{"compound": "non-crystalline InGaZnO₄", "system": "O atom (neighbours Ga at 1.87 Å (which has 4 O), Ga at 1.92 Å (4 O), In at 2.11 Å (5 O); 2.56 Å from the defect) at an O vacancy (charge +2; the missing O was bonded to 2 In and 2 Ga; nearest metals Ga at 2.2 Å, In at 2.3 Å, Ga at 2.3 Å, In at 2.7 Å and Zn at 3.0 Å)", "method": "r2SCAN with half a core hole", "remark": "such values missed their lab check; a learned potential made the glass; includes a lasting rearrangement of the glass", "O K-edge absorption onset shift relative to the same atom without the defect [eV]": -0.46, "change in oxygen K-edge X-ray absorption centroid energy from that of the same atom without the defect [eV]": -0.13}
{"compound": "amorphous Si₃N₄ with F and NH surface densities of 4.3 and 4.3 nm⁻², respectively", "system": "etch step (*N)2SiF2 + HCl(g) → (*N)SiClF2 + *NH (HCl breaking the Si-N back bond; once the site has reacted with 1 HF), cleavage of the 1.72 Å bond of the Si initially coordinated by F at 1.58 and 1.58 Å and N at 1.72 and 1.74 Å, cell area 1.16 nm²", "method": "transition-state theory on RPBE//r2SCAN+rVV10", "remark": "r2SCAN+rVV10 missed its lab check on barriers; its edge-sharing tetrahedra may be unusually reactive; one patch of a glass that a learned potential made; one site of one small amorphous model; the surface is metastable, as it has a lower form", "log10 reaction rate (s⁻¹ per free site, from gas, 1 Torr, 25 °C)": -18.4, "log10 reaction rate (s⁻¹ per free site, from gas, 1 Torr, 250 °C)": -9.6, "log10 reaction rate (s⁻¹ per free site, from gas, 1 Torr, 600 °C)": -4.8}
{"compound": "clean (110)-oriented tungsten surface", "system": "one impact of a neutral 15 eV Ar atom, arriving at 90° to the surface plane, directed at a point 0.1 Å from the highest tungsten atom, line of approach 0.10 Å from top W and 1.48 Å from W 2.1 Å down from the top, target at 0 K, depths beneath the host's outermost atom, negative toward the vacuum", "method": "r2SCAN molecular dynamics", "remark": "one trajectory, not a mean", "E_kin of the projectile at 51 fs [eV]": 7.29, "E_kin of the projectile at 61.7 fs [eV]": 7.96, "E_kin of the projectile at 72.2 fs [eV]": 8.11}
{"compound": "Al(Me-amd)Cl₂(ads) → AlCl₂(ads) + Me-amd(ads) on CoAl(110) (Al/Co-terminated)", "system": "Me-amd: N,N'-dimethylacetamidinate", "method": "RPBE//rev-vdW-DF2", "remark": "this method puts whole depositions too far uphill", "reaction energy E_rxn, non-interacting separate adsorbates [eV]": -0.24}
{"compound": "amorphous HfO2 with 6.7 OH per nm²", "system": "surface Hf atom (bonded to 6 O, and to C of the adsorbate; 1.4 Å below the adsorbate-free surface's top heavy atom) beside intact adsorbed AlMe3, coverage 0.84 per nm²", "method": "PBEsol ΔSCF on r2SCAN+rVV10 geometries", "remark": "its lab check passed, but had no case like this; one small patch, and a learned potential made the glass; a bond of the surface opens; less sure for a transition metal in a compound", "hafnium 4f7/2 core-electron binding energy shift (ΔCEBE) from the same level in the substrate [eV]": 0.76}
{"compound": "t-phase HfO₂ (P42/nmc) with 3.12% Mg (cation-site basis) and 1.56% compensating O vacancies (O-site basis)", "system": "film constrained in plane to the (001) net of the polar phase, biaxially strained by -2%, own lowest-energy orientation, alloy modeled by one Hf₃₁MgO₆₃ SQS", "method": "DFT (LDA)", "remark": "not checked against measurements", "smallest pseudocubic lattice constant [Å]": 4.876, "median of the three pseudocubic lattice parameters [Å]": 5.070, "longest pseudocubic lattice parameter [Å]": 5.124}
{"compound": "free-standing ZrO₂ slab (parent phase: monoclinic P21/c, orientation: (-111), cation layers: 5)", "system": "double-sided H₂O adsorption, 1 per side per 44 Å² cell", "method": "r2SCAN+rVV10", "remark": "not checked against measurements", "cation layer 1–2 spacing (surface layer = 1, avg. of both sides) [Å]": 3.164, "cation layer 2–3 spacing (surface layer = 1, avg. of both sides) [Å]": 3.168}
{"compound": "silanol-terminated SiO₂ (α-cristobalite, (101) face) with 4.9 single ≡Si–OH sites per nm²", "system": "C atom (in C6H20HfN3O3Sn; bonded to 3 H and N; C-N 1.45 Å; one of 4 alike) of the adsorbed product of the step Sn-O-H* + Hf(NMe2)4 → Sn-O-Hf(NMe2)3* + HNMe2 (earlier: SnCl4 binds at O-H and loses Cl as HCl, then H2O replaces the grafted group's Cl with OH, releasing HCl (three times)), surface coverage 0.61 nm⁻²", "method": "r2SCAN+rVV10", "remark": "the product may have lower forms", "d_min(C–H) [Å]": 1.09, "longest C–H bond length [Å]": 1.10, "vertical position with respect to the top non-H surface atom prior to adsorption [Å]": 2.9}
{"compound": "Cu (111), bare", "system": "reaction SiMe(NMe2)3 → SiMe(NMe2)2* + NMe2* (SiMe(NMe2)3 = tris(dimethylamino)(methyl)silane), 0.88 nm² supercell", "method": "rev-vdW-DF2//r2SCAN+rVV10", "remark": "not checked against measurements", "energy of the adsorbed products relative to the separated reactants, with surface annealing [eV]": -0.13}
{"compound": "gaseous AlH(NEtMe)", "system": "name: (ethylmethylamido)hydridoaluminium", "method": "CCSD(T)//ωB97X-D3(BJ)", "remark": "not checked against measurements", "vertical IE [eV]": 7.31, "IE_ad [eV]": 6.25, "VEA [eV]": 0.64, "AEA [eV]": 1.13, "vertical detachment energy of the anion [eV]": 1.38}
{"compound": "glassy AlN", "system": "one Ar atom", "method": "r2SCAN+rVV10", "remark": "not checked against measurements; a learned potential made the glass; in some cells counted from a lower form of the glass", "insertion energy at the most favorable site (from the gas phase, negative when bound, median across 5 cells) [eV]": 2.74, "dissolution energy at the most favorable site including zero-point energy (referenced to the free gas, negative for binding, median across 5 cells) [eV]": 2.78}
{"compound": "titanium nitride (Ti₂N)", "space_group": "P4₂/mnm, #136", "system": "V_N–H complex, H coordinated by 6 Ti", "method": "RPBE on rescaled r2SCAN geometries", "remark": "not checked against measurements", "binding energy Eb between the vacancy and the H interstitial (zero-point vibrations omitted, positive if binding is favourable) [eV]": 0.33, "energy released when the vacancy captures an interstitial H atom (positive if exothermic, with r²SCAN zero-point correction) [eV]": 0.37}
{"compound": "amorphous Al2O3 on amorphous InGaZn4O7", "system": "O atom (bonded to 1 Si at 1.65 Å, 1 Ga at 1.90 Å and 1 Zn at 2.17 Å; bonded to the added Si; 3.9 Å into the amorphous InGaZn4O7 from the interface) at Si on Zn's site with added H (charge +1; 2.6 Å into the amorphous InGaZn4O7 from the interface) in a stack", "method": "HSE06 ΔSCF", "remark": "atoms' shifts narrowly missed their lab check; one small model of the interface; includes a wider rearrangement of the stack", "ΔEB(O 1s) relative to the same atom in the defect-free system [eV]": 2.13}
{"compound": "amorphous MoO3 with 4.1 OH per nm² (a model of molybdenum's native oxide)", "system": "reaction EtOH → OEt* + H* (by O-H scission; EtOH = ethanol), 1.46 nm² cell, gas at 10 Pa", "method": "transition-state theory on optB88-vdW//r2SCAN+rVV10", "remark": "r2SCAN+rVV10 missed its lab check on sticking probabilities; a lower path may exist; one patch of a glass that a learned potential made; the product can fall back, so it assumes a further step that takes 1 s; with estimated vibrations", "log10 of the net rate per site in s⁻¹ at 150 °C, ignoring competing reactions": -4.8, "log10 of the net rate per site in s⁻¹ at 250 °C, ignoring competing reactions": -5.9, "log10 of the net rate per site in s⁻¹ at 350 °C, ignoring competing reactions": -7.2, "log10 of the net rate per site in s⁻¹ at 450 °C, ignoring competing reactions": -8.0}
{"compound": "interstitial C at the asymmetric 22° grain boundary (10 -9 -1 7)/(5 -11 6 7) in hcp Ru", "system": "site ranked 2 of 101 from the most stable by a learned potential, 0.84 solute atoms per nm²", "method": "DFT-r2SCAN", "remark": "the solute changed the boundary's structure", "shortest C–Ru interatomic distance [Å]": 1.95, "Bader charge on the carbon solute [e]": -0.78, "Voronoi cell volume of the C solute [Å3]": 9.9}
{"compound": "dissociation of adsorbed Si₂ into 2 adsorbed Si atoms on Al/Ni-terminated NiAl(110)", "method": "optB88-vdW//rev-vdW-DF2", "remark": "the same calculation in rev-vdW-DF2 missed its lab check; the saddle has no imaginary mode on a rigid slab", "forward activation barrier from the adsorbed reactant [eV]": 0.25}